First-principles data

Crystal	Space group	Functional	Remark	Result
SrAu2Ge2	I4/mmm	r²SCAN, for the best-conducting or the mean polarisation	above a zero of ε1 at 4.82 eV that is too damped to count	energy of the lowest plasmon for the best-conducting or the mean polarisation 13.95 eV
NaBi₂O₂Cl₃	I4/mmm, tetragonal	r²SCAN	-	static dielectric constant 43.6
LaBe intermetallic	P6₃/mmc, hexagonal	PBEsol	-	logarithmic mean energy of the phonons that couple 11.6 meV; London penetration depth without defects 54 nm; coherence length without defects 2955 nm; product of λ and the phonons' mean square energy 191 meV²
Li₂TiGeO₅	P1, triclinic	HSE06	-	calculated least direct gap 5.57 eV
RaMgCl4	I41/a	r²SCAN+rVV10	-	magnetic moment 0.00 μB per atom
BeCdSi₂As₄	Pc, monoclinic	HSE06 with spin-orbit coupling	-	excess of the least direct gap over the band gap by HSE06 with spin-orbit coupling 0.27 eV; narrowing of HSE06's band gap by spin-orbit coupling 0.09 eV
KSrGaH₆ (potassium strontium gallium hydride)	F-43m, cubic	r²SCAN+rVV10	-	density 2.41 g/cm³; energy above competing phases 252 meV/atom; cohesive energy 2.36 eV/atom
ZrGe2	Cmcm	r²SCAN	-	density 7.17 g/cm³; energy above competing phases -43 meV/atom; cohesive energy 5.10 eV/atom; states at Fermi level 0.26 per eV per atom